Simulation summary

compound	symmetry	system	method	remark	result
otherwise clean 1 ML Ge/Si(001)-(2×1)	-	reaction BH* → B* + H* (decomposition of an adsorbed fragment; the group's H moves to a surface Ge atom that is two bonds from its site) bridging the two atoms of one dimer (Ge and Ge), surface supercell of 2.36 nm²	r2SCAN+rVV10	other bonds change too	length of the new H-Ge bond in the product 1.54 Å
In1 Sb1	F-43m	under uniaxial tension along [111], all other stress components relaxed	DFT-r2SCAN	-	Young's modulus (at small strain) 71 GPa
bare NiSi(010), in the setting Pnma, whose b is the shortest axis	-	Cl atom (in Cl4Si2; bonded to Si; one of 2 alike) of reacted Si2Cl6 (split into Cl4Si2 (on Ni and Si) and 2 × Cl (on Si)), coverage 0.89 per nm²	PBEsol ΔSCF on r2SCAN+rVV10 geometries	its lab check passed, but had no case like this; the thin slab distorts; the surface is metastable, as it has a lower form; other products may be lower	core-level Cl 2p3/2 binding energy (from the Fermi level, calibrated to one measured line) 198.92 eV
CoCl2(10-14)	-	reaction Co* + 2 Cl* + 2 C2H6(g) → Co vacancy + Co(C2H5)2(g) + 2 HCl(g) at a top Co atom (originally bonded to 5 Cl), 1.49 nm² cell	ωB97M-V//r2SCAN+rVV10	r2SCAN+rVV10 missed its lab check on which materials etch; another spin state is close in energy	overall reaction energy per atom removed 7.41 eV
methylated amorphous SiO2 (a model of SiOCH), with 2.8 Si-CH3 and 1.4 OH per nm², carrying the product of O-H* + Ru(PhEt)(Et-chd) → O-Ru(PhEt)(Et-chd·H)*	-	H2 adsorbed, 1.45 nm² cell	r2SCAN+rVV10	one patch of a glass that a learned potential made; the slab may have a lower form	change in the cell's dipole moment on adsorption (positive if its positive end points outward) 0.01 e Å; zero-point correction to the adsorption energy 0.03 eV; harmonic entropy of adsorption (250 °C, 1 bar) -52 J/(mol K)
non-crystalline InGaZnO4	-	Ga atom (bonded to 4 O; 3.16 Å from the defect) at an O vacancy holding one H (charge +1; as H on metal; the missing O was bonded to 3 In and 1 Ga; nearest metals In at 1.9 Å, In at 2.1 Å, Ga at 2.4 Å, In at 2.4 Å and Ga at 3.3 Å)	DFT-r2SCAN	such values missed their lab check; a learned potential made the glass; includes a lasting rearrangement of the glass; the sign means little, as η is near 1	quadrupole coupling C_Q of ⁷¹Ga 22.1 MHz; field-gradient asymmetry η 0.93
CH3NC(CH3)NC* dissociation into CH3CNCH3* and CN* on the Al/Rh-terminated RhAl(110) surface	-	-	harmonic transition-state theory on r2SCAN+rVV10//rev-vdW-DF2	the same calculation in rev-vdW-DF2 missed its lab check on barriers	log10 of the forward rate constant in s⁻¹ (200 °C) 5.8; log10 of the forward rate constant in s⁻¹ (300 °C) 6.9; log10 of the forward rate constant in s⁻¹ (400 °C) 7.6
[Co(C10H12N2O8)(H2O)]2- in aqueous media	-	capped trigonal prismatic, quartet, ligand bound by 2 amine N and 4 carboxyl O; ligand, in any protonation state: ethylenediaminetetraacetate	B3LYP-D4/C-PCM with no outer waters	-	shortest bond length from Co to the ligand's carboxyl O 2.129 Å; longest bond length from Co to the ligand's carboxyl O 2.260 Å; shortest bond length from Co to the ligand's amine N 2.264 Å; longest bond length from Co to the ligand's amine N 2.269 Å; bond length from Co to water 2.336 Å
potassium–germanium neutral-atom pair in isolation	-	zero of energy at infinitely separated atoms, lowest electronic state obtained	scalar-relativistic r2SCAN	not checked against measurements	interaction energy (0.5 Å apart) 1155.4 eV; interaction energy (0.6 Å apart) 625.2 eV; interaction energy (0.7 Å apart) 369.7 eV; interaction energy (0.8 Å apart) 235.3 eV; interaction energy (0.9 Å apart) 156.1 eV; interaction energy (1 Å apart) 104.6 eV
amorphous 1:3:2 indium-gallium-zinc oxide	-	Ga atom (neighbours O at 1.87, 1.89 and 1.90 Å; H at 1.56 Å; nearest metal Ga at 2.93 Å; 1.56 Å from the defect) at an O vacancy holding two H (charge +2; as one H on metal and a hydroxyl; the missing O was bonded to 1 In, 1 Ga and 2 Zn; nearest metals Ga at 1.7 Å, Zn at 2.1 Å, Zn at 2.3 Å, In at 2.8 Å and Ga at 3.5 Å)	HSE06 on r2SCAN geometries	such values missed their lab check; a learned potential made the glass	quadrupole coupling C_Q of ⁷¹Ga 20.0 MHz; field-gradient asymmetry η 0.76
O–O bond breaking (O2* → 2 O*) on Ir(111) at an acac precoverage of 1.9 per nm²	-	1.61 nm² cell, acac: acetylacetonate	harmonic transition-state theory on RPBE//rev-vdW-DF2	the barrier may be too high, as the path starts above the reactants' lowest state; any barrier to entering the layer is left out	log10 of the reaction probability per collision from the gas (300 °C, if the layer doesn't block it) 0.0
Ru(0001) with Ni in a quarter of its top layer	-	-	DFT-PBEsol	the added element's arrangement is assumed	work function 5.07 eV
gaseous WCl2Br2⁻	-	quartet, anion of: dibromodichlorotungsten	B2GP-PLYP-D3(BJ)//ωB97X-D3(BJ)	the doublet is spin-contaminated, so the true gap may differ much	electronic energy of the doublet relative to the quartet 0.32 eV
Ga-Zn-O in the amorphous phase (Ga:Zn at. ratio 1:5)	-	H atom (neighbours Zn at 1.77 Å (which has 4 O), Zn at 1.83 Å (3 O); nearest O at 2.49 and 2.50 Å) with the most spin in its sphere at interstitial H (charge 0; as H on metal; nearest metals Zn at 1.8 Å, Zn at 1.8 Å, Zn at 2.6 Å, Zn at 2.7 Å and Zn at 3.1 Å)	DFT-r2SCAN	a learned potential made the glass; the structure isn't a minimum in HSE06; this form is never the stable one in HSE06	net s spin on the atom (in its PAW sphere) 0.162 electrons
amorphous Si3N4 with 4.3 NH2 and 4.3 NH per nm²	-	reaction [C2H3O2]* + HfCpCl3 → Cl* + [C2H3O2]Hf(C5H5)Cl2 (HfCpCl3 = trichloro(cyclopentadienyl)hafnium) at a full inhibitor layer of acetic acid (bound by AcOH + NH2* → C2H3O2* + NH3; 4.3 per nm²), 1.16 nm² cell, gas at 10 Pa	transition-state theory on HSE06-D3(BJ)//r2SCAN+rVV10	not checked against measurements; from a constrained structure, not a true saddle; its edge-sharing tetrahedra may be unusually reactive; one patch of a glass that a learned potential made; the slab has a lower form; the true top may be higher; with estimated vibrations	log10 of the net rate per site in s⁻¹, ignoring competing reactions (150 °C) -8.3; log10 of the net rate per site in s⁻¹, ignoring competing reactions (250 °C) -7.5; log10 of the net rate per site in s⁻¹, ignoring competing reactions (350 °C) -6.9
α-quartz GeO2	P3121	F_O, charge 0, spin 1/2, about C1 symmetry, nucleus: O with 2 Ge at 1.73 to 1.74 Å, 4.14 Å from the atom with the most spin	r2SCAN on HSE06 geometries	this charge is never the stable one; in a test radical the isotropic part was over 25% off the all-electron value	isotropic ¹⁷O hyperfine coupling a -5.60 MHz; axial ¹⁷O hyperfine coupling b (A∥ = a + 2b) -1.32 MHz